Computed values

Crystal & Method & Remark & C-O separation at the saddle point for the dissociating bond [Å] & TS imaginary mode frequency with a frozen slab (absolute value) [cm-1] & q$_{ads}$(TS), net Bader charge [e] & Zero-point vibrational energy correction to the forward reaction barrier [eV] \\
\hline
CF$_3$C(O)O(a) → CF$_3$CO(a) + O(a) on the Ir(100) facet & rev-vdW-DF2 & - & 1.86 & 329 & -1.06 & -0.08 \\
CO_ad → C$_{ad}$ + O_ad on Si/Ti-terminated Ti$_5$Si$_3$(0001) & rev-vdW-DF2 & the program warned about an electronic state & 1.89 & 208 & -2.25 & -0.07 \\